First-principles data

The recoil ejection of F from the surface of amorphous HfO2 bearing F, in a rearranged configuration (outward normal impulse on an outermost fluorine atom bound to 1 surface hafnium atom, recoil energy 7.929 eV, one trajectory in a 1.19 nm² simulation cell at 0 K) was studied in r2SCAN molecular dynamics (remark: the fragment may still share charge with the slab where its flight was stopped; a learned potential made the glass), where its restoring force on F at 6.23 fs equals 3.89 eV/Å, its restoring force on F at 13.47 fs equals 2.86 eV/Å, its restoring force on F at 20.51 fs equals 1.96 eV/Å, its restoring force on F at 30.24 fs equals 1.28 eV/Å, its restoring force on F at 41.34 fs equals 0.70 eV/Å and its restoring force on F at 51.42 fs equals 0.49 eV/Å.
Within r2SCAN molecular dynamics, the recoil ejection of F from the surface of hydroxylated α-cristobalite SiO2(101) (4.9 OH/nm², as single silanols) with 0.6 HF/nm² added (single recoil event of 8.628 eV, F knocked outward at 0° to the surface normal, starting 1.62 Å below the highest atom, 1 F-Si bond to the substrate, 1.63 nm² supercell at 0 K) is found to have a restoring force on F at 5.99 fs of 4.46 eV/Å, a restoring force on F at 12.99 fs of 3.30 eV/Å, a restoring force on F at 19.84 fs of 2.42 eV/Å, a restoring force on F at 30.34 fs of 1.12 eV/Å, a restoring force on F at 39.34 fs of 0.67 eV/Å and a restoring force on F at 51.34 fs of 0.72 eV/Å.